DFT results

| Crystal | Case | Method | Remark | Mean polar off-centring of titanium along the a axis [Å] | Mean polar off-centring of titanium along the b axis [Å] | avg. Ti polar shift ∥ c [Å] |
|---|---|---|---|---|---|---|
| rutile TiO$_2$ supercell (8 formula units) with 2 Sc and 1 Mo substituting for Ti atoms | lowest arrangement found, stress-free, space group Imm2, the ideal rutile cell's axes a ≤ b | DFT-LDA | not checked against measurements; undoped rutile TiO2 comes out much too soft; includes local shifts around the defects | 0.038 | 0.038 | 0.000 |